ωB97X-D3(BJ) gives MoH(O)2Br + H2 → MoH2(O)2 + HBr (gas-phase protonolysis) a r(Mo–H) for the bond formed in the first product of 1.72 angstrom, a Mayer bond order (MBO) of the newly formed Mo–H bond in the first product of 0.94, a Hirshfeld partial charge on the Mo atom of the first product of 0.86 e, a length of the newly formed H–Br bond in the second product of 1.42 angstrom and a Mayer bond order (MBO) of the newly formed H–Br bond in the second product of 0.99.
DD-PBE0 on r²SCAN geometries gives an extra Ir atom in amorphous MgSiO3 (charge 0, mean over cells) (remark: not checked against measurements; a learned potential made the glass) an energy barrier to migrate 10 Å from the most stable site of 2.57 eV.
PBEsol on r²SCAN geometries gives Zn on Ta's site in TaN in P-6m2 (remark: not checked against measurements) a solution energy of Zn relative to bulk Zn and bulk Ta of 4.10 eV.
CCSD(T)//ωB97X-D3(BJ) gives Al(CH3O)(CH3)2 + CH3OH → Al(CH3O)2(CH3) + CH4 (gas-phase protonolysis) (remark: the same calculation in ωB97M-V missed its lab check on activation energies) an activation enthalpy at 298 K relative to the separated reactants on the singlet surface of -12.6 kJ mol⁻¹.
r²SCAN gives an O atom (bonded to 2 In and 2 Zn at 1.99 to 2.16 Å) (the lower in coupling of 2 such) in amorphous ternary oxide containing indium and zinc in a mole ratio of 1 to 2 (defect-free quenched configuration #3) (remark: such values missed their lab check; a learned potential made the glass) a C_Q(¹⁷O) of 1.27 MHz and an electric field gradient asymmetry parameter of 0.59.
r²SCAN-D4/SMD//B3LYP-D4 predicts that aqueous Ti-O scission with HF as the etching species (Ti(OH)F2-OTi(OH)3 cluster for TiO2) (+3 explicit H₂O, c(etchant) = 1 mol/L, metal first coordinates the entering group, alternative to the most favorable path found) (remark: this method missed its lab check; the metal has fewer neighbors than in many solids, so may react far more easily than its film; the metal may hold too few waters; ωB97M-V's barriers on metals are below measured ones; forms with a further bridge, which can be much lower, were left out) has an activation free energy at 25 °C (largest rise from the reactants or any earlier minimum) of 49.1 kJ mol⁻¹.
rev-vdW-DF2 predicts that SiH2Cl adsorbed at Co/Si-terminated CoSi(100) with 3.2 nm⁻² of pre-adsorbed Me-amd (1.56 nm² cell, Me-amd: N,N'-dimethylacetamidinate) (remark: the layer has a lower arrangement that the search missed) has a shortest adsorbate-to-substrate Si–Co bond distance of 2.25 angstrom, a d(Si–H) in the adsorbate of 1.51 angstrom and a d(Si–Cl) in the adsorbate of 2.22 angstrom.
r²SCAN+rVV10 gives a vacuum-separated Hf0.5Zr0.5O2 (100) slab containing 6 cation planes and constructed from the non-centrosymmetric orthorhombic structure (space group Pca2_1) (polar axis along c, Hf and Zr occupying alternate planes, 1×2 surface supercell, bare, 1 Ba dopant(s) on Hf sites + 1 O vacancy per 51 Å², dopants in the central layers of the film) (remark: not checked against measurements) a dopant-induced mean bond-vector change of cation layer 1 (layers counted from the face with the higher vacuum level prior to doping) of 0.15 angstrom, a dopant-induced mean bond-vector change of cation layer 2 (layers counted from the face with the higher vacuum level prior to doping) of 0.30 angstrom, a dopant-induced mean bond-vector change of cation layer 3 (layers counted from the face with the higher vacuum level prior to doping) of 0.45 angstrom, a dopant-induced mean bond-vector change of cation layer 4 (layers counted from the face with the higher vacuum level prior to doping) of 0.12 angstrom, a dopant-induced mean bond-vector change of cation layer 5 (layers counted from the face with the higher vacuum level prior to doping) of 0.04 angstrom and a dopant-induced mean bond-vector change of cation layer 6 (layers counted from the face with the higher vacuum level prior to doping) of 0.02 angstrom.
r²SCAN+rVV10 with PBEsol's Born charges and ε∞ predicts that anatase TiO2 with 1 In for Ti and 1 F for O in 16 formula units (lowest arrangement found, stress-free, space group Pmm2, the ideal anatase cell's axes a ≤ b, single domain at 0 K and fixed strain) (remark: this method missed its lab check; functionals disagree over twofold along one direction; the cell is polar, so this may be a frozen ferroelectric's response) has a mean zero-frequency dielectric permittivity ε(0) of 57.8, a static relative permittivity along the a axis of 50.3, a static εr along b of 97.7 and a static permittivity εc of 25.6.
harmonic transition-state theory on optB88-vdW//rev-vdW-DF2 gives the surface reaction in which adsorbed Ir(hfac) on Ir(100) splits into Ir* and hfac* (hfac: hexafluoroacetylacetonate) (remark: the same calculation in rev-vdW-DF2 missed its lab check on barriers; an earlier saddle may be higher; no saddle was found on the path) a log10(kf/s⁻¹) at 200 °C of 5.9, a log10(kf/s⁻¹) at 300 °C of 7.3, a log10(kf/s⁻¹) at 400 °C of 8.4 and a log10 of the reverse rate coefficient in s⁻¹ per surface site at 300 °C, for unit coverages of the reacting species of 5.3.
HSE06 on r²SCAN geometries predicts that an O atom (bonded to 1 In, 2 Ga and 1 Zn at 1.88 to 2.25 Å) in amorphous 3:2:1 indium-gallium-zinc oxide (defect-free quenched configuration #5) (remark: such values missed their lab check; a learned potential made the glass) has a C_Q(¹⁷O) of 3.88 MHz.
HSE06-D3(BJ)//r²SCAN+rVV10 predicts that the etch step CH3F(g) → CH3 (near the surface, with no covalent bond to it) + F (on 2 Mo) (CH3F breaking its C-F bond) on MoS2 monolayer in which one upper S atom in 16 is vacant (periodic slab with a lateral area of 1.40 nm²) (remark: its k-points omit Γ, so the gap may be too wide) has a calculated electronic band gap of the thin slab prior to the step, with surface states included of 1.68 eV, a highest occupied level of the slab relative to the vacuum level before reaction of -6.28 eV, an E_LUMO − E_vac of the slab before reaction of -4.60 eV, a calculated thin-slab bandgap (transition state, surface states included) of 1.16 eV and a calculated E_gap (thin slab, incl. surface states, products adsorbed) of 1.45 eV.